Calculated properties

A lattice vacancy (V<sub>Si</sub>) in diamond cubic Si (Fd-3m, #227) was studied in r2SCAN with HSE06 band edges (remark: In silicon the first supercell misses the pairing of the vacancy's bonds. The larger one starts from its structures, and may miss that too, so +1 can come out stable, which it isn't), where its number of unpaired electrons per defect of charge +2 equals 0.00.
Within r2SCAN, Ba<sub>2</sub>PdPt<sub>4</sub>Ge<sub>3</sub> (barium palladium platinum germanide) (P-4m2, #115) is found to have an electric field gradient V<sub>zz</sub> at Pd of -0.27 ×10²¹ V/m².
Within r2SCAN, CeSm<sub>4</sub>N<sub>5</sub> (cerium samarium nitride) (I4/m, #87) is found to have a distance to the convex hull of 1 meV per atom.
Within r2SCAN, recoil-free γ-ray resonance absorption by iridium-193 in intermetallic MgIrSn (P4/nmm, #129) is found to have a QS(Ir) of 0.30 mm/s, an electric field gradient V<sub>zz</sub> at Ir of 1.94 ×10²¹ V/m² and an asymmetry parameter η of the Ir EFG tensor of 0.00.
glassy Sb<sub>9</sub>Te<sub>54</sub>Se<sub>37</sub> (at.%) was studied in r2SCAN with HSE06's shift, where its calculated optical band gap E<sub>g</sub> from the Tauc plot equals 0.753 eV.
MnSO<sub>4</sub> (Pmn2<sub>1</sub>, #31) was studied in r2SCAN + spin-orbit coupling, where its magnetocrystalline anisotropy K equals 0.034 MJ/m³ and its anisotropy energy E<sub>ani</sub> equals 0.015 meV per magnetic atom.
An Ag-on-Ta substitution (Ag<sub>Ta</sub>) in glassy O<sub>71.43</sub>Ta<sub>28.57</sub> (arithmetic mean over sites) was studied in HSE06 (remark: this method failed its lab check; a learned potential made the glass), where its (-/3-) level relative to the valence band maximum equals 2.14 eV, its (-/3-) level's depth below the conduction band minimum equals 2.74 eV, its (2-/4-) level relative to the valence band maximum equals 2.29 eV, its (2-/4-) level's depth below the conduction band minimum equals 2.59 eV, its (-/4-) level relative to the valence band maximum equals 2.25 eV and its (-/4-) level's depth below the conduction band minimum equals 2.63 eV.
TiN(001) bonded to Zr-terminated SrZrO<sub>3</sub>(101) was studied in r2SCAN+rVV10 (remark: this method failed a lab check: a work of adhesion's change between two substrates), where its Young's contact angle equals 60 degrees.
Within r2SCAN, recoil-free γ-ray resonance absorption by iridium-193 in intermetallic Zr<sub>2</sub>IrPt (Amm2, #38) is found to have a QS(Ir) of 3.45 mm/s, an electric field gradient V<sub>zz</sub> at Ir of 21.9 ×10²¹ V/m² and an asymmetry parameter η of the Ir EFG tensor of 0.33.
monolayer InSe on Cu(110) was studied in r2SCAN+rVV10, where its vacuum level with the sheet relative to that without it equals -0.151 eV.
Within r2SCAN+rVV10, C8H15Cl3HgN2 (Cc) is found to have an electric field gradient V<sub>zz</sub> at Hg of 27.1 ×10²¹ V/m², an asymmetry parameter η of the Hg EFG tensor of 0.47, a Hg quadrupolar coupling magnitude of 254 MHz and a highest ν<sub>NQR</sub>(Hg) of 131 MHz.
intermetallic LaPdAuAl<sub>2</sub> (P4/nmm, #129) was studied in r2SCAN, where its electric field gradient V<sub>zz</sub> at Au equals -8.98 ×10²¹ V/m² and its asymmetry parameter η of the Au EFG tensor equals 0.00.
Within r2SCAN+U, BiW<sub>4</sub>O<sub>12</sub> (bismuth tungsten oxide) (Fmmm, #69) is found to have an average volume of bismuth atoms by Bader partitioning of 15.2 Å^3, an average volume of tungsten atoms by Bader partitioning of 9.4 Å^3 and an average volume of oxygen atoms by Bader partitioning of 14.0 Å^3.
Within r2SCAN, Zr2Pd3Au (P4mm) is found to have an electric field gradient V<sub>zz</sub> at Au of -18.0 ×10²¹ V/m², an asymmetry parameter η of the Au EFG tensor of 0.00, an Au quadrupolar coupling magnitude of 238 MHz and a highest ν<sub>NQR</sub>(Au) of 119 MHz.
A W-on-Ti substitution (W<sub>Ti</sub>) in tetragonal BaTiO<sub>3</sub> (P4mm, #99) was studied in r2SCAN with HSE06 band edges (remark: further charges may be stable; By its imaginary polar vibration the perfect crystal would distort at 0 K, and these numbers are for the undistorted form), where its (2+/+) level's depth below the conduction band minimum equals 0.20 eV.
intermetallic WFeNi<sub>2</sub> (I4/mmm, #139) was studied in r2SCAN + spin-orbit coupling, where its orbital moment of W for c-axis magnetisation equals 0.033 μ_B, its orbital moment of W for a-axis magnetisation equals 0.002 μ_B and its orbital moment of Ni for a-axis magnetisation equals 0.017 μ_B.
Within r2SCAN+rVV10, the 193Ir Mössbauer spectrum of Ba2IrN (P4/mmm) is found to have a QS(Ir) of -8.78 mm/s, an electric field gradient V<sub>zz</sub> at Ir of -56.9 ×10²¹ V/m² and an asymmetry parameter η of the Ir EFG tensor of 0.00.
Ru at a substitutional site (Ru<sub>Ge</sub>) in diamond-cubic Ge was studied in DD-RSH-CAM (remark: further charges may be stable), where its (0/-) level relative to the valence band maximum equals 0.55 eV and its (0/-) level's depth below the conduction band minimum equals 0.14 eV.
EuB<sub>2</sub>S<sub>4</sub> (P2<sub>1</sub>/c, #14) was studied in r2SCAN+U, where its paramagnetic Curie–Weiss temperature equals 1.3 K.
Within r2SCAN, intermetallic VRh<sub>3</sub>In<sub>2</sub> (P4/mmm, #123) is found to have a net magnetic moment μ of 0.00 μ_B/atom.
Hf6FeSn2 (P-62m) was studied in r2SCAN + spin-orbit coupling, where its magnetocrystalline anisotropy K equals 0.59 MJ/m³ and its anisotropy energy E<sub>ani</sub> equals 0.69 meV per magnetic atom.
Ca<sub>4</sub>N<sub>2</sub>S (Cmcm, #63) was studied in HSE06 + spin-orbit coupling, where its Seebeck coefficient at zero doping and T = 900 K equals -593 μV K⁻¹.
Within HSE06 + spin-orbit coupling, holes in AgCu2SbS4 (I-42m) is found to have a 300 K Seebeck coefficient when doped to 1e+18 carriers per cubic centimeter of 461 μV K⁻¹, a 300 K Seebeck coefficient when doped to 1e+19 carriers per cubic centimeter of 278 μV K⁻¹, a 300 K Seebeck coefficient when doped to 1e+20 carriers per cubic centimeter of 148 μV K⁻¹ and a 300 K Seebeck coefficient when doped to 1e+21 carriers per cubic centimeter of 59 μV K⁻¹.
a Mo(100)/SiO<sub>2</sub>(001) (P4<sub>1</sub>2<sub>1</sub>2) stack was studied in r2SCAN+rVV10 (remark: this method failed a lab check: work of separation), where its work of separation equals 1.23 J/m^2.